Simulation summary

V_O defect in the interface region of a-SiO₂ on a-InGaZnO₄, interface model 2, 5.4 Å into the amorphous SiO2 from interface 1, total charge 0, reaction: Si-Si + H2O → Si-OH + H-Si
functional: r²SCAN+rVV10 + transition-state theory with a kT/h prefactor
remark: one path at one site in one model; may include a change elsewhere in the stack; not checked against measurements
lg(kf/s⁻¹), ZPE-corrected, at 125 °C: -16.0
lg(kf/s⁻¹), ZPE-corrected, at 400 °C: -3.9
base-10 logarithm of the reverse rate constant (s⁻¹) including zero-point energy at 125 °C: -16.9
base-10 logarithm of the reverse rate constant (s⁻¹) including zero-point energy at 400 °C: -4.5

an O vacancy near the interface of amorphous Al2O3 on bixbyite In2O3(001), 1.9 Å into the amorphous Al2O3 from interface 1, total charge +2, reaction: H in the O vacancy + H on a nearby anion → the vacancy + H2
functional: HISS + transition-state theory with a kT/h prefactor
remark: one path at one site in one model; not checked against measurements
lg(kf/s⁻¹), ZPE-corrected, at 125 °C: -9.1
lg(kf/s⁻¹), ZPE-corrected, at 400 °C: 0.1
base-10 logarithm of the reverse rate constant (s⁻¹) including zero-point energy at 125 °C: 4.6
base-10 logarithm of the reverse rate constant (s⁻¹) including zero-point energy at 400 °C: 8.2

O vacancy near the interface of La-doped HfO2/SiO2 on Si(001), 0.2 Å into the amorphous HfO2 from interface 2, the first interface of SiO2 with HfO2, total charge +1, reaction: H in the O vacancy → the vacancy + H on a nearby anion
functional: r²SCAN + transition-state theory with a kT/h prefactor
remark: one path at one site in one model; not checked against measurements
lg(kf/s⁻¹), ZPE-corrected, at 125 °C: -8.8
lg(kf/s⁻¹), ZPE-corrected, at 400 °C: 0.3

Si dangling bond with mixed back-bonding (two O, one Si) near SiO₂-covered Si(110), 1.4 Å into the amorphous SiO2 from interface 1, total charge 0, reaction: Si• + H2 → Si-H + H
functional: r²SCAN + transition-state theory with a kT/h prefactor
remark: one path at one site in one model; the released atom ends up bonded, not free; the same calculation in HSE06 missed its lab check
lg(kf/s⁻¹), ZPE-corrected, at 125 °C: 3.9
lg(kf/s⁻¹), ZPE-corrected, at 400 °C: 7.8
base-10 logarithm of the reverse rate constant (s⁻¹) including zero-point energy at 125 °C: 4.5
base-10 logarithm of the reverse rate constant (s⁻¹) including zero-point energy at 400 °C: 8.2

regular N atom near the interface of nitrided SiO2 on the polar faces of 4H-SiC, 1.1 Å into the amorphous SiO2 from interface 1, the Si face, (0001), of 4H-SiC against nitrided SiO2, total charge +1, reaction: H in a bond of the channel → H on the interface's N
functional: HISS + transition-state theory with a kT/h prefactor
remark: one path at one site in one model; not checked against measurements
lg(kf/s⁻¹), ZPE-corrected, at 125 °C: 7.0
lg(kf/s⁻¹), ZPE-corrected, at 400 °C: 9.7

As_2O≡Ga• centre near the interface of Al₂O₃ on cation-terminated In₀.₅Ga₀.₅As(001), 0.5 Å into the In0.5Ga0.5As from interface 2, the lower cation-terminated (001) face of In0.5Ga0.5As against Al2O3, total charge 0, reaction: Ga-H → bare Ga + H in a nearby bond
functional: r²SCAN + transition-state theory with a kT/h prefactor
remark: one path at one site in one model; the bonds that change differ from those named; not checked against measurements
lg(kf/s⁻¹), ZPE-corrected, at 125 °C: 0.2
lg(kf/s⁻¹), ZPE-corrected, at 400 °C: 5.6

oxygen vacancy near the a-HfO₂/a-InGa₃Zn₂O₈ interface, 2.5 Å into the amorphous InGa3Zn2O8 from interface 1, total charge 0, reaction: the O vacancy + H2 → 2 H on its cations
functional: r²SCAN + transition-state theory with a kT/h prefactor
remark: one path at one site in one model; not checked against measurements
lg(kf/s⁻¹), ZPE-corrected, at 125 °C: -4.7
lg(kf/s⁻¹), ZPE-corrected, at 400 °C: 2.7
base-10 logarithm of the reverse rate constant (s⁻¹) including zero-point energy at 125 °C: -4.2
base-10 logarithm of the reverse rate constant (s⁻¹) including zero-point energy at 400 °C: 3.0

oxygen vacancy near the a-HfO₂/a-In₂O₃ interface, 2.0 Å into the amorphous HfO2 from interface 1, total charge +1, reaction: H in the O vacancy → the vacancy + H on a nearby anion
functional: HISS + transition-state theory with a kT/h prefactor
remark: one path at one site in one model; not checked against measurements
lg(kf/s⁻¹), ZPE-corrected, at 125 °C: -8.2
lg(kf/s⁻¹), ZPE-corrected, at 400 °C: 0.6

N vacancy near the interface of a Si₃N₄ layer on the polar faces of GaN, 1.2 Å into the amorphous Si3N4 from interface 1, the Ga face, (0001), of GaN against Si3N4, total charge +2, reaction: H in the N vacancy → the vacancy + H on a nearby anion
functional: HSE06 + transition-state theory with a kT/h prefactor
remark: one path at one site in one model; a higher saddle may be missing; more than one step, with one saddle converged; not checked against measurements
lg(kf/s⁻¹), ZPE-corrected, at 125 °C: -20.2
lg(kf/s⁻¹), ZPE-corrected, at 400 °C: -6.5

ordinary Si-Si bond close to the interface of SiO₂ with Si₀.₇₅Ge₀.₂₅(001) coherently strained to Si, 1.6 Å into the Si0.75Ge0.25 from interface 1, total charge 0, reaction: Si-Si + H2 → Si-H + H-Si
functional: HISS + transition-state theory with a kT/h prefactor
remark: one path at one site in one model; the reactants have a lower arrangement; not checked against measurements
lg(kf/s⁻¹), ZPE-corrected, at 125 °C: -9.9
lg(kf/s⁻¹), ZPE-corrected, at 400 °C: -0.3

Si dangling bond back-bonded to two Si and one O near the HfO₂/Si(001) interface, 0.4 Å into the Si from interface 1, the upper (001) face of Si against HfO2, total charge 0, reaction: Si• + H2 → Si-H + H
functional: HISS + transition-state theory with a kT/h prefactor
remark: one path at one site in one model; the released atom ends up bonded, not free; an end point may not be fully relaxed; more than one step, with one saddle converged; the same calculation in HSE06 missed its lab check
lg(kf/s⁻¹), ZPE-corrected, at 125 °C: 5.0
lg(kf/s⁻¹), ZPE-corrected, at 400 °C: 8.5

host Al-O bond close to the interface of an amorphous Al₂O₃ film on amorphous InGaZn₄O₇, 2.9 Å into the amorphous Al2O3 from interface 1, total charge 0, reaction: Al-O + H2O → Al-OH + H-O
functional: RPBE + transition-state theory with a kT/h prefactor
remark: one path at one site in one model; the bonds that change differ from those named; more than one step, with one saddle converged; not checked against measurements
lg(kf/s⁻¹), ZPE-corrected, at 125 °C: -1.4
lg(kf/s⁻¹), ZPE-corrected, at 400 °C: 4.7
base-10 logarithm of the reverse rate constant (s⁻¹) including zero-point energy at 125 °C: 6.0
base-10 logarithm of the reverse rate constant (s⁻¹) including zero-point energy at 400 °C: 9.0